DFT results

* a regular Si-Si bond with added 2 H near the interface of SiO2 on Si0.75Ge0.25(001) strained to Si, 1.6 Å into the Si0.75Ge0.25 from interface 1: HISS (remark: one site in one model; one charge is only metastable; the defect moves or rebonds away from this site; its depth differs with its charge; the same calculation in HSE06 missed its lab check) transition level above valence band of Si0.75Ge0.25 (+2/+1) -0.76 eV
* Si vacancy close to the interface between pseudomorphic Si and the underlying Si<sub>0.75</sub>Ge<sub>0.25</sub>(001), 7.4 Å on the Si side of interface 1, site bonded to 4 Si atoms: DFT-r2SCAN (remark: one site in one model; one charge is only metastable; the same calculation in HSE06 missed its lab check) transition level above valence band of Si0.75Ge0.25 (+2/+1) -0.24 eV, transition level above valence band of Si0.75Ge0.25 (+1/0) -0.13 eV, transition level above valence band of Si0.75Ge0.25 (-1/-2) 0.56 eV
* Ge_i near the HfO<sub>2</sub>/SiO<sub>2</sub>/Si<sub>0.75</sub>Ge<sub>0.25</sub>(001) interface (Si<sub>0.75</sub>Ge<sub>0.25</sub> strained to Si), 7.0 Å into the Si0.75Ge0.25 from interface 4, the lower (001) face of Si0.75Ge0.25 against SiO2, bonded to 2 Ge + 4 Si at charge +2, bonded to 3 Si at charge -2: TASK (remark: one site in one model; a metastable level in HSE06; the same calculation in HSE06 missed its lab check) transition level above valence band of Si0.75Ge0.25 (+2/+1) 0.38 eV